First-principles data

crystal  case  method  r(O–Zn) for the extra bond linking the two reactants [angstrom]  O-Zn Mayer bond order (extra bond between the reactants)  net Hirshfeld charge on the first reactant moiety [e]
post-reaction complex of the ligand exchange MoO2(C2H5)Br + Zn(C2H5)2 → MoO2(C2H5)2 + Zn(C2H5)Br in the gas phase  S = 0  ωB97X-V  2.02  0.37  -0.15